DFT results

Task: estimate the r²SCAN result for a Zn atom (bonded to 5 O at 1.95 to 2.13 Å) in amorphous InGaZnO4 (cooled at 270 K/ps) (defect-free, quenched sample 6) (remark: such values missed their lab check; a learned potential made the glass).
Answer: quadrupole coupling C_Q of ⁶⁷Zn 27.0 MHz and field-gradient asymmetry η 0.35

Task: estimate the LAK on r2SCAN geometries result for a Zn atom (bonded to 4 O; 2.30 Å from the defect) at interstitial H (charge +1; as a hydroxyl; nearest metals Zn at 2.3 Å, Zn at 2.4 Å, Zn at 2.5 Å, Zn at 2.7 Å and Zn at 3.0 Å) in amorphous Ga-Zn mixed oxide with a molar Ga-to-Zn ratio of 1:5 (remark: such values missed their lab check; a learned potential made the glass).
Answer: quadrupole coupling C_Q of ⁶⁷Zn -27.8 MHz

Q: What does HSE06 on r2SCAN geometries give for a Zn atom (bonded to 4 O; 2.88 Å from the defect) at an O vacancy holding one H (charge -1; as H on metal; the missing O was bonded to 1 In, 1 Ga and 1 Zn; nearest metals Ga at 1.6 Å, In at 2.2 Å, Zn at 2.9 Å, In at 3.3 Å and In at 3.5 Å) in amorphous In-Ga-Zn-O (In:Ga:Zn = 5:1:6) (remark: such values missed their lab check; a learned potential made the glass; it may ionize in a larger cell; metals trap two of the electrons, and in HSE06 such forms are almost never as stable as charge +1)?
A: The quadrupole coupling C_Q of ⁶⁷Zn is 42.2 MHz.

Q: What does r²SCAN give for a Zn atom (bonded to 4 O; 2.30 Å from the defect) at interstitial H (charge -1; as H on metal; nearest metals In at 1.8 Å, Zn at 1.9 Å, Zn at 1.9 Å, Zn at 2.3 Å and Ga at 3.2 Å) in amorphous In-Ga-Zn-O (In:Ga:Zn = 2:1:1) (remark: such values missed their lab check; a learned potential made the glass; usually not the lowest form at this charge)?
A: The quadrupole coupling C_Q of ⁶⁷Zn is 15.2 MHz and the field-gradient asymmetry η is 0.51.